Computed values

crystal  symmetry  case  functional  remark  result
marcasite-type RuAs2  Pnnm  (100) surface, 11.0 Å film  PBE  -  average nearest-neighbor distance ⟨dNN⟩ 2.420 Å; height difference between the highest and lowest nuclei in the film 10.11 Å; shortest interatomic distance d_min 2.372 Å
fergusonite YNbO4  C2/c  (010) surface, 11.1 Å film  PBE  -  average nearest-neighbor distance ⟨dNN⟩ 1.938 Å; height difference between the highest and lowest nuclei in the film 10.24 Å; shortest interatomic distance d_min 1.846 Å
WRuO4  -  (010)-oriented film, film thickness ca. 14 Å, Miller indices {110} in the underlying tetragonal lattice, S substitution at the outermost O positions  PBEsol  -  average nearest-neighbor distance ⟨dNN⟩ 1.980 Å; z_max − z_min of the atomic positions 14.22 Å; nearest-neighbour distance from a substitution site to the rest of the slab 2.383 Å
rhombohedral ordered Hg0.5Zn0.5Se0.5Te0.5(11-20) slab  R3m  d_slab = 8.8 Å  PBE  -  average nearest-neighbor distance ⟨dNN⟩ 2.573 Å; height difference between the highest and lowest nuclei in the film 7.638 Å; shortest interatomic distance d_min 2.452 Å
rutile VO2(001) slab  -  d_slab = 4.3 Å  PBE  -  average nearest-neighbor distance ⟨dNN⟩ 1.809 Å; height difference between the highest and lowest nuclei in the film 2.757 Å; shortest interatomic distance d_min 1.797 Å
monoclinic ordered LiGa0.5Al0.5O2(010) slab  C2/m  d_slab = 7.2 Å  PBE  -  average nearest-neighbor distance ⟨dNN⟩ 1.907 Å; height difference between the highest and lowest nuclei in the film 5.904 Å; shortest interatomic distance d_min 1.758 Å
orthorhombic Ti2Pd3(001) slab  Cmcm  d_slab = 6.8 Å  PBEsol  -  average nearest-neighbor distance ⟨dNN⟩ 2.569 Å; height difference between the highest and lowest nuclei in the film 4.530 Å; shortest interatomic distance d_min 2.548 Å
tetragonal CaMnBi2(100) slab  P4/nmm  d_slab = 9.0 Å  PBEsol  not the ground state  average nearest-neighbor distance ⟨dNN⟩ 2.837 Å; height difference between the highest and lowest nuclei in the film 7.118 Å; shortest interatomic distance d_min 2.585 Å